First-principles data

RPBE run on L11 NiCu in R-3m (remark: doubtful: it includes the strain energy of another functional's geometry) finished: E_f = 0.07 eV per atom
MACE-MPA-0 (machine-learned potential) run on ReRu in P3m1 finished: E_f = -0.05 eV per atom